First-principles data

- rock salt HfC [Fm-3m, no. 225]: DFT (PBE) N(E) within ~0.4 eV of E$_{F}$ 0.147 states/eV per atom
- W-Nb compound W$_{3}$Nb [Pm-3m, no. 221]: revPBE N(E) within ~0.2 eV of E$_{F}$ 1.491 states/eV per atom, average Fermi velocity 3.388 10⁵ m/s